First-principles data

GGA-PBEsol gives MoRu2Si (P4/mmm) an average DOS within approximately ±0.2 eV of the Fermi level of 0.592 states/eV per atom, a Fermi velocity averaged over the Fermi surface of 5.242 10⁵ m/s, a Hill shear modulus of 147.6 GPa, an E_Hill of 380.0 GPa, a c11 of 529.4 GPa and a c12 of 134.0 GPa. vdW-DF3-opt1 gives RbPdF6 (R-3m) an average DOS within approximately ±0.2 eV of the Fermi level of 1.320 states/eV per atom. GGA-PBEsol gives TbTlSe2 (R-3m) (remark: doubtful) an average DOS within approximately ±0.2 eV of the Fermi level of 1.496 states/eV per atom. GGA-PBEsol gives the (110) surface of MoAl (Fd-3m) (6.5 Å film) an average DOS within approximately ±0.2 eV of the Fermi level of 0.753 states/eV per atom. HSE gives dihafnium selenide (Hf2Se) (P63/mmc) an average DOS within approximately ±0.2 eV of the Fermi level of 0.301 states/eV per atom. r²SCAN predicts that Sc2RhZn (P4/mmm) has an average DOS within approximately ±0.2 eV of the Fermi level of 0.564 states/eV per atom and a Fermi velocity averaged over the Fermi surface of 4.786 10⁵ m/s. DFT-LDA gives the (010) surface of Ni2AuAgSn4 (C2/m) (10.2 Å film) an average DOS within approximately ±0.2 eV of the Fermi level of 0.589 states/eV per atom. r²SCAN predicts that L12 TaIr3 (Pm-3m) has an average DOS within approximately ±0.2 eV of the Fermi level of 0.315 states/eV per atom and a Fermi velocity averaged over the Fermi surface of 6.595 10⁵ m/s. GGA-PBEsol gives the (100) surface of Au6AgIn2 (P42/mnm) (4.4 Å film) (remark: doubtful) an average DOS within approximately ±0.2 eV of the Fermi level of 0.243 states/eV per atom. r²SCAN predicts that the (110) surface of Ba4MgIn (P4/mmm) (9.0 Å film) (remark: doubtful) has an average DOS within approximately ±0.2 eV of the Fermi level of 1.101 states/eV per atom. PBEsol+D3(BJ) predicts that a LaAu2GaSi(100) slab (P4/nmm) (10.8 Å thick layer) has an average DOS within approximately ±0.2 eV of the Fermi level of 0.498 states/eV per atom. r²SCAN predicts that a Ti5PdSb2(101) slab (I4/mcm) (11.5 Å thick layer) has an average DOS within approximately ±0.2 eV of the Fermi level of 1.129 states/eV per atom.